Calculated properties

| Formula | Case | Theory | Remark | Segregation energy of the defect from the MoSi2 lattice interior (negative = trapped at the boundary) [eV] |
|---|---|---|---|---|
| diffusion of the pair of substitutional As and a vacancy on Si sites along the coincidence interface of tetragonal MoSi2(110) with Ta-terminated WC-type TaN(0001) | periodic interface cell with 4:9 surface cells, 0.1° between the lattices, TaN strain 2.8% × 2.5% | PBEsol | the same calculation in r2SCAN missed its lab check; an idealized interface | -1.27 |
| diffusion of the pair of substitutional S and a vacancy on Si sites along the coincidence interface of tetragonal MoSi2(110) with TiN(001) | matched at 6:12 surface cells, rotated by 1.7°, TiN strained by 2.7% and -3.8% | r²SCAN | this method missed its lab check; an idealized interface | -2.27 |
| diffusion of the interstitial C along the coincidence interface of tetragonal MoSi2(110) with bcc Ta(110) | matched at 3:7 surface cells, rotated by 24.7°, Ta strained by 1.4% and -3.1% | PBEsol | the same calculation in r2SCAN missed its lab check; an idealized interface; the defect probably lies lower away from the interface | -4.69 |
| diffusion of the interstitial F along the (211) twin boundary in C11b MoSi2 | - | RPBE | not checked against measurements; some host atoms leave their sites in the lowest form | -2.82 |
| diffusion of the Mo self-interstitial along the coincidence interface of tetragonal MoSi2(110) with Ru(0001) | CSL-type match of 7:19 surface cells, in-plane rotation 4.2°, Ru strain 1.6% and 1.3% | PBEsol | the same calculation in r2SCAN missed its lab check; an idealized interface; metastable, as the host can rebuild around the defect; the defect's lowest form includes an antisite, and might come apart | -3.52 |
| diffusion of the pair of substitutional S and a vacancy on Si sites along the coincidence interface of tetragonal MoSi2(110) with Ti(0001) | CSL-type match of 4:9 surface cells, in-plane rotation 0.1°, Ti strain 2.8% and 2.5% | r²SCAN | this method missed its lab check; an idealized interface | -2.30 |